Calculated properties

Q: What does DFT (PBEsol) give for the (11-20) surface of AgInSe2 in P3m1 (6.4 Å film)?
A: The mean NN distance is 2.546 Å, the geometric slab thickness excluding atomic radii is 5.025 Å and the minimum interatomic distance is 2.479 Å.

Q: What does DFT (PBE) give for the (010) surface of Sc2Se3 in Pnma (7.6 Å film)?
A: The mean NN distance is 2.637 Å, the geometric slab thickness excluding atomic radii is 7.027 Å and the minimum interatomic distance is 2.603 Å.

Q: What does DFT (PBEsol) give for the (010) face of Nb3V2N5 in Amm2 (14.3 Å thick film)?
A: The mean NN distance is 2.100 Å, the geometric slab thickness excluding atomic radii is 12.73 Å and the minimum interatomic distance is 2.034 Å.

Q: What does DFT (PBEsol) give for cubic Laves phase TiCo2?
A: The near-Fermi-level density of states (DOS, window half-width ≈ 0.4 eV) is 1.405 states/eV per atom.

Q: What does DFT (PBEsol) give for a neutral C vacancy (next to 1 Si and 3 W) in WSiC2 in P3m1 (36-atom cell)?
A: The near-Fermi-level density of states (DOS, window half-width ≈ 0.4 eV) is 0.290 states/eV per atom.

Q: What does DFT (PBE) give for Si3Ge2Sn in P3m1 (remark: without LO-TO splitting)?
A: The maximum zone-center phonon frequency (no LO-TO splitting) is 433 cm^-1.

Q: What does DFT (PBEsol) give for P at a substitutional site in diamond cubic Si in Fd-3m (1 out of 32)?
A: The lattice parameter a is 5.425 Å, the mean dopant–neighbour distance over the 4 closest atoms is 2.334 Å and the volume change per atom is -0.863 %.

Q: What does DFT (PBEsol) give for a neutral Si vacancy (site 1 of 2) in Ge3Si3N8 in C2 (28-atom cell)?
A: The mean outward relaxation of the nearest neighbours around the defect is 0.076 Å and the largest atomic shift in the host crystal is 0.188 Å.

Q: What does DFT (PBEsol) give for the (010) face of SnSi2Ge3 in Imm2 (H-capped slab of thickness 12.0 Å)?
A: The CBM depth below vacuum is 3.61 eV.

Task: estimate the r2SCAN+D4 result for the (110) surface of KI in Pm-3m (15.4 Å film) (remark: doubtful: it includes the strain energy of another functional's geometry).
Answer: surface energy σ 0.19 J m-2
When KI (Fm-3m) is measured, the surface energy is 0.139 J/m² ((001) face, extrapolated to 0 K, cleavage or contact angle).

Task: estimate the DFT (PBEsol) result for the (100) face of In3PAsSb in Imm2 (4.4 Å thick film).
Answer: calculated lowest direct band-gap energy E_dir 0.988 eV

Q: What does DFT-LDA give for CoAl3 in P4/mmm?
A: The near-Fermi-level density of states (DOS, window half-width ≈ 0.2 eV) is 0.461 states/eV per atom.

Task: estimate the HSE06 hybrid DFT result for the (010) face of ordered BiSbS1.5Te1.5 in Cm (6.2 Å thick film) (remark: doubtful: the cell's symmetry or starting geometry may have kept it from a lower structure).
Answer: CBM depth below vacuum 4.52 eV

Q: What does DFT (PBE) give for ordered HfSi0.5Ge0.5O4 in Immm?
A: The incompressibility is 223 GPa.

Q: What does DFT (PBEsol) give for the (11-20) face of α-LiGaO2 in R-3m (5.8 Å thick film)?
A: The CBM depth below vacuum is 3.50 eV.

Task: estimate the DFT-LDA result for a neutral As interstitial in Ga4AlAs5 in Cm (30-atom cell, from the pure elements).
Answer: formation energy 3.26 eV